Simulation summary

Ba2CrNbO6 (space group Fm-3m), +0.8% uniaxial strain along [111] | PET-OMat-S (machine-learned potential) (remark: not the ground state) | cell volume per atom: 13.7 Å³ per atom